DFT results

At the mBJ level, Mg3ZnS3Te (Pm) shows an absorption edge at α = 10 μm⁻¹ of 4.308 eV, a reflectance (589 nm) of 13.23 %, a RI at 589 nm of 2.143, an optical extinction coefficient at a wavelength of 589 nm of 0.000, a RI at 193 nm of 2.570 and an optical extinction coefficient at a wavelength of 193 nm of 1.215.
At the DFT-PBEsol level, CaAg2SiS4 (Pmn2_1) (+1.5% (001) biaxial strain) shows an absorption edge at α = 10 μm⁻¹ of 3.015 eV, a reflectance (589 nm) of 23.24 %, a RI at 589 nm of 2.861, an optical extinction coefficient at a wavelength of 589 nm of 0.016, a RI at 193 nm of 1.989 and an optical extinction coefficient at a wavelength of 193 nm of 1.465.
At the DFT-HSE06 level, CdKRbO2 (I4mm) (-3% (001) biaxial strain) shows an absorption edge at α = 10 μm⁻¹ of 4.189 eV, a reflectance (589 nm) of 8.213 %, a RI at 589 nm of 1.803, an optical extinction coefficient at a wavelength of 589 nm of 0.000, a RI at 193 nm of 1.729 and an optical extinction coefficient at a wavelength of 193 nm of 0.831.
According to r²SCAN+rVV10, Sn2STe (Amm2) has an absorption edge at α = 10 μm⁻¹ of 0.853 eV, a reflectance (589 nm) of 55.30 %, a RI at 589 nm of 3.813, an optical extinction coefficient at a wavelength of 589 nm of 3.310, a RI at 193 nm of 0.972 and an optical extinction coefficient at a wavelength of 193 nm of 1.877.
According to DFT-r2SCAN, ScBiAg2Se4 (Amm2) has an absorption edge at α = 10 μm⁻¹ of 1.984 eV, a reflectance (589 nm) of 34.59 %, a RI at 589 nm of 3.725, an optical extinction coefficient at a wavelength of 589 nm of 0.672, a RI at 193 nm of 1.512 and an optical extinction coefficient at a wavelength of 193 nm of 1.588.
At the DFT-PBEsol level, AlNa2H5 (P4/mmm) (+1.2% (110) biaxial strain) shows an absorption edge at α = 10 μm⁻¹ of 4.621 eV, a reflectance (589 nm) of 9.817 %, a RI at 589 nm of 1.913, an optical extinction coefficient at a wavelength of 589 nm of 0.001, a RI at 193 nm of 2.358 and an optical extinction coefficient at a wavelength of 193 nm of 1.715.
At the mTASK level, Mg2SnSiAs4 (I-4) (-1% biaxial strain in the (100) plane) shows an absorption edge at α = 10 μm⁻¹ of 2.863 eV, a reflectance (589 nm) of 23.97 %, a RI at 589 nm of 2.919, an optical extinction coefficient at a wavelength of 589 nm of 0.000, a RI at 193 nm of 2.117 and an optical extinction coefficient at a wavelength of 193 nm of 2.117.
At the v2-sregTM level, aluminium tetraoxycarbide (Cmc2_1) (-0.5% uniaxial strain parallel to [100]) shows an absorption edge at α = 10 μm⁻¹ of 5.216 eV, a reflectance (589 nm) of 9.280 %, a RI at 589 nm of 1.876, an optical extinction coefficient at a wavelength of 589 nm of 0.000, a RI at 193 nm of 2.442 and an optical extinction coefficient at a wavelength of 193 nm of 0.773. Measurements on unstrained Al4CO4 (orthorhombic) find a refractive index of 1.985 (at 589 nm, least principal value).
At the DD-RSH-CAM level, Ag2InGaGeO6 (C2) shows an absorption edge at α = 10 μm⁻¹ of 5.817 eV, a reflectance (589 nm) of 9.340 %, a RI at 589 nm of 1.880, an optical extinction coefficient at a wavelength of 589 nm of 0.000, a RI at 193 nm of 2.492 and an optical extinction coefficient at a wavelength of 193 nm of 0.356.
At the DFT-PBEsol level, wurtz-stannite CZSiS (-0.75% uniaxial strain parallel to [001]) shows an absorption edge at α = 10 μm⁻¹ of 2.842 eV, a reflectance (589 nm) of 27.30 %, a RI at 589 nm of 3.184, an optical extinction coefficient at a wavelength of 589 nm of 0.108, a RI at 193 nm of 2.480 and an optical extinction coefficient at a wavelength of 193 nm of 1.812.
According to DFT-PBEsol, HfZnN2 (I4_1/amd) has an absorption edge at α = 10 μm⁻¹ of 2.838 eV, a reflectance (589 nm) of 31.38 %, a RI at 589 nm of 3.544, an optical extinction coefficient at a wavelength of 589 nm of 0.108, a RI at 193 nm of 2.052 and an optical extinction coefficient at a wavelength of 193 nm of 1.340.
At the vdW-DF2 level, ZnN6 (C2) (at 6 GPa) shows an absorption edge at α = 10 μm⁻¹ of 3.374 eV, a reflectance (589 nm) of 16.79 %, a RI at 589 nm of 2.388, an optical extinction coefficient at a wavelength of 589 nm of 0.000, a RI at 193 nm of 0.750 and an optical extinction coefficient at a wavelength of 193 nm of 1.952.